{"formula": "GeTiO3", "sg": "R-3", "case": "sheet, 1 layer", "xc": "DFT-LDA", "ionization energy [eV]": 5.93}
{"formula": "MgPbO2", "sg": "P4mm", "case": "sheet, 1 layer", "xc": "DFT-LDA", "remark": "doubtful", "ionization energy [eV]": 5.05}
{"formula": "ordered Sc₀.₅In₀.₅N", "sg": "P3m1", "case": "neutral vacancy on the scandium sublattice (V_Sc), 36-atom simulation cell, -2% equibiaxial strain parallel to (0001)", "xc": "r2SCAN meta-GGA", "remark": "doubtful", "net μ_spin per cell [μ_B]": 3}
{"formula": "ordered Hf₀.₅Ti₀.₅O₂", "sg": "I4̄m2", "xc": "PBE+U", "volume per atom [Å^3/atom]": 13.1}